a free-standing (100) film of 6 cation layers cut from cubic (Fm-3m) ZrO2, with 2 H2O taken up on each face per 26 Å² cell by HSE06 on r2SCAN+rVV10 geometries (remark: not checked against measurements; the film left that phase as it relaxed, and what it became depends on the search) -> slab energy in excess of the bulk crystal and free H$_2$O at 0 K, divided by the total area of both surfaces -0.316 J/m^2, excess energy over the bulk monoclinic (P21/c) polymorph and free H$_2$O molecules at 0 K 85.1 meV per cation